Simulation summary

At the ωB97M-V//ωB97X-D3(BJ) level, the gas-phase reaction Si(CH3)3(OCH3) + Si(OH)(OSiH3)3 → Si(CH3)3(OSi(OSiH3)3) + CH3OH (second reactant: a molecular model of a lone silanol; surface modeled: silica) (remark: not checked against measurements) shows an enthalpy of reaction at 298 K of -25.6 kJ/mol, a reaction free energy ΔG at 100 °C and 1 bar of -11.9 kJ/mol, a reaction free energy ΔG at 200 °C and 1 bar of -7.8 kJ/mol, a reaction free energy ΔG at 300 °C and 1 bar of -3.6 kJ/mol and a reaction free energy ΔG at 400 °C and 1 bar of 0.6 kJ/mol.
According to r2SCAN+rVV10, CF4 adsorbed on the hydroxylated (-111) surface of monoclinic HfO2 carrying 2.3 terminal OH, 2.3 bridging OH and 2.3 H2O per nm² (molecularly adsorbed at 0.76 per nm²) has a length of the shortest adsorbate-to-surface F-Hf bond of 2.82 Å and a maximum change in C–F bond length upon adsorption of 0.024 Å.
According to optB88-vdW//rev-vdW-DF2, the reaction CHCHCHCC* + O* → CCHCHCC* + OH* on Ru(10-11) (remark: the same calculation in rev-vdW-DF2 missed its lab check) has a barrier height from the separately adsorbed reactants of 1.22 eV.
At the r2SCAN+rVV10 level, a TaN(001)/Pca2_1-HfO2(001)/TaN(001) capacitor under short-circuit boundary conditions (8 cation planes across the film, misfit taken up by straining the rock-salt TaN, abrupt single-domain approximation, P measured from cubic fluorite, planes indexed from the interface at the tail of P) (remark: not checked against measurements; the electrode is strained by up to 6.4%; an electrode reconstructed) shows an average atoms-in-molecules (AIM) charge per cation in cation layer 7 of 2.64 e and an average atoms-in-molecules (AIM) charge per cation in cation layer 8 of 2.51 e.
According to r2SCAN with semicore states, an O atom (bonded to 1 Ga and 3 Zn at 1.90 to 2.03 Å) in amorphous gallium zinc oxide with an atomic Ga:Zn ratio of 1:5 (defect-free, melt-quenched sample 2) (remark: such values missed their lab check; a learned potential made the glass) has a ¹⁷O quadrupole coupling constant (C_Q) of -2.89 MHz.
According to HSE06, interstitial N next to interstitial N in 4H-SiC [P63mc] (4H polytype, charge -1, spin 1/2, about C1 symmetry, nucleus: Si with 4 C at 1.85 to 1.90 Å, 2.52 Å from the atom with the most spin) (remark: this charge is never the stable one; the isotropic part lacks core polarization) has a Fermi-contact hyperfine coupling a for silicon-29 of -127 MHz and a b(²⁹Si) (A∥ = a + 2b) of -11.8 MHz.
According to transition-state theory on rev-vdW-DF2//r2SCAN+rVV10, the reaction Mo(CO)6 → MoC6O6(NH2)* (in which the surface's Si-N bond parts, with what it took from the surface in brackets) at a full inhibitor layer of acetylacetone (enol) (bound by Hacac + NH2* → C5H7O2* + NH3; 3.4 per nm²) on amorphous Si3N4, surface groups: 4.3 NH2/nm² + 4.3 NH/nm² (10 Pa gas pressure, 1.16 nm² cell) (remark: not checked against measurements; from a constrained structure, not a true saddle; its edge-sharing tetrahedra may be unusually reactive; one patch of a glass that a learned potential made; the slab has a lower form; with estimated vibrations) has a log10 k_fwd (k_fwd in s⁻¹, adsorbed reactant) at 250 °C of -30.5.
At the r2SCAN+rVV10 level, bis(cyclopentadienyl)dihydridomolybdenum adsorbed on a full inhibitor layer of (dimethylamino)trimethylsilane (bound by SiMe3(NMe2) → SiC5H14N* + ½ H2; 2.0 per nm²), less one molecule per cell, on bare Mo(110) surface (cell footprint 1.54 nm²) shows a d(H_ads–Mo_surf), shortest of 1.96 Å, a minimum adsorbate–surface Mo–Mo distance of 2.64 Å, a Mo height of the precursor above the pristine layer's top heavy atom of -2.6 Å and a total Bader charge of the adsorbed molecule of -1.10 e.
According to HSE06-D3(BJ)//r2SCAN+rVV10 with a ωB97M-V cluster correction, the etch step (*O)Si(OH)3 + H2O(g) → *OH + Si(OH)4(g) (H2O breaking the last Si-O back bond; once the site has reacted with 2 H2O) on amorphous SiO2 with a surface OH density of 4.1 nm⁻² (at the Si atom initially coordinated to four O atoms at 1.61, 1.61, 1.63 and 1.65 Å, breaking the 1.63 Å bond, 1.45 nm² supercell) (remark: r2SCAN+rVV10 missed its lab check on barriers; a better way to the gas may need less; one patch of a glass that a learned potential made; one site of one small amorphous model; the surface is metastable, as it has a lower form) has an overall energy barrier (largest increase from any state to a subsequent one, including desorption) of 1.68 eV.
According to r2SCAN on r2SCAN+rVV10 geometries, the reaction Si-N + HCl → Si-Cl + H-N of one molecule with one Si-N bond in non-crystalline SiCN hydrogenated to 39 at.% H (cell formula Si36N22C28H54) (a single 1.77 Å bond taken as typical, Si under attack has 1 Si–N and 3 Si–C bonds, leaving N bridges 3 Si with angles of 113° and 119° to the attacked bond) (remark: not checked against measurements; the glass is a bond-switching model) has a pre-reactive complex energy relative to the separated reactants (free molecule and empty glass) of -0.19 eV.
According to RPBE ΔSCF on r2SCAN+rVV10 geometries, a C atom (bonded to O and W, and to Co of the surface) of intact adsorbed W(CO)6 on (111)-oriented CoSi2 with a bare surface ending in the atomic planes Si, Co, Si (surface coverage 0.91 nm⁻²) (remark: its lab check passed, but had no case like this; partly dissociated, with a bond stretched by over 18%; at best metastable, as a reacted form is lower) has a C 1s core-level binding energy relative to EF (calibrated against one experimental peak) of 285.20 eV.
According to ωB97X-D3(BJ), the product-side complex on the gas-phase ligand-exchange pathway from InCl3 + Al(C2H5)3 to In(C2H5)Cl2 + Al(C2H5)2Cl (2S+1 = 1) has an In–Cl separation for the bond that undergoes scission in the reaction of 2.52 Å, a Mayer bond order (MBO) of the In–Cl bond cleaved during the reaction of 0.47, an Al–C separation for the bond that undergoes scission in the reaction of 4.35 Å, a Mayer bond order (MBO) of the Al–C bond cleaved during the reaction of 0.00, an In-C internuclear distance for the bond formed in going from reactants to products of 2.13 Å and a bond order (Mayer) of the In–C bond formed on going from reactants to products of 1.05.
At the HSE06 level, a Si dangling bond (backed by two N and one O) with P in place of the Si near the interface of Si4O5N2 on Si(001) (1.9 Å into the a-Si4O5N2 from interface 1) (remark: one site in one model; shallow levels aren't counted) shows a stable defect charge state q from VBM to CBM of Si of 0.00 e.
At the r2SCAN+rVV10 level, one Na atom on a free-standing octahedral (1T) SnS2 monolayer missing one S atom from its upper face (relaxed adsorption geometry, approach from above, periodic sheet of 47 atoms) shows an energy of the highest occupied state referenced to the atom-side vacuum level of -4.98 eV and a LUMO energy relative to the vacuum level on the atom's side of -4.65 eV.
At the CCSD(T)//ωB97X-D3(BJ) level, the gas-phase DEA channel Mo(CO)3 + e⁻ → Mo(CO)2⁻ + CO (remark: not checked against measurements) shows a reaction threshold energy from thermochemistry at 0 K of 1.10 eV.
At the HISS level, H at an interstitial site in amorphous Ga-Zn oxide (Ga:Zn = 2:1 at. ratio) (EF at CBM, ½H2 as reference state, 168-atom structure no. 5) (remark: a learned potential made the glass; the activation energy is too high, to judge by measurements) shows a ΔEf(min) + ΔEm(long-range) for charge state +1 of 1.45 eV.